{"compound": "NaInO2 (sodium indate)", "space_group": "R-3m, No. 166", "method": "revPBE+D3(BJ)", "remark": "doubtful", "hole mass (harmonic mean over directions) [m_e]": 1.533}
{"compound": "B1 strontium sulphide", "system": "uniaxially strained by +2% along [001]", "method": "DFT (r2SCAN)", "hole mass (harmonic mean over directions) [m_e]": 0.570, "energy relative to the unstrained cell [meV/atom]": 3.594, "uniaxial stress, positive in tension [GPa]": 2.008}
{"compound": "ScLuAl2O6 (scandium lutetium aluminum oxide)", "space_group": "R3, No. 146", "system": "lattice parameters set to ScGaAl2O6 values", "method": "DFT (PBE)", "remark": "doubtful", "hole mass (harmonic mean over directions) [m_e]": 1.918}
{"compound": "Cs2PbO3 (cesium lead oxide)", "space_group": "Cmcm, No. 63", "system": "+3% equibiaxial strain in (001)", "method": "DFT (PBE)", "remark": "doubtful", "hole mass (harmonic mean over directions) [m_e]": 2.366}
{"compound": "LiBeSb", "space_group": "P63/mmc", "method": "PBEsol+D3", "hole mass (harmonic mean over directions) [m_e]": 0.311}
{"compound": "cubic perovskite YAlO3", "space_group": "Pm-3m", "method": "DFT (r2SCAN)", "hole mass (harmonic mean over directions) [m_e]": 0.756}
{"compound": "RbLi6BiO6", "space_group": "R-3m", "system": "on the lattice of KLi6BiO6", "method": "DFT (PBE)", "hole mass (harmonic mean over directions) [m_e]": 1.709}
{"compound": "KO4Br", "space_group": "I4_1/a, No. 88", "method": "DFT (PBE)", "hole mass (harmonic mean over directions) [m_e]": 6.401}
{"compound": "SiO2 (silicon dioxide)", "space_group": "P6_322, No. 182", "system": "-0.75% equibiaxial strain in (11-20)", "method": "DFT (r2SCAN)", "remark": "doubtful", "hole mass (harmonic mean over directions) [m_e]": 1.698}
{"compound": "Mg4As2Te", "space_group": "P-6m2", "method": "PBEsol+SOC", "remark": "doubtful", "hole mass (harmonic mean over directions) [m_e]": 0.437}
{"compound": "K2PbCdCl6", "space_group": "P4/mmm", "method": "DFT (PBEsol)", "hole mass (harmonic mean over directions) [m_e]": 0.230}
{"compound": "Zn2STe", "space_group": "P3m1, No. 156", "system": "-2.25% equibiaxial strain in (11-20)", "method": "PBE+D3(BJ)", "remark": "doubtful: the gap is so narrow that the bands may be inverted", "hole mass (harmonic mean over directions) [m_e]": 0.263}
{"compound": "MgZnSn4O10 (magnesium zinc tin oxide)", "space_group": "Amm2, No. 38", "system": "-2% equibiaxial strain in (001)", "method": "DFT (r2SCAN)", "remark": "doubtful", "hole mass (harmonic mean over directions) [m_e]": 1.475}
{"compound": "InGa3N4", "space_group": "Amm2", "system": "-1% biaxial strain in the (010) plane", "method": "GLLB-SC", "hole mass (harmonic mean over directions) [m_e]": 0.361}
{"compound": "Al6P5As", "space_group": "Pmm2, No. 25", "method": "DFT-LDA", "hole mass (harmonic mean over directions) [m_e]": 0.423}
{"compound": "SiCO4", "space_group": "Cmmm", "method": "SCAN", "remark": "doubtful", "hole mass (harmonic mean over directions) [m_e]": 1.704}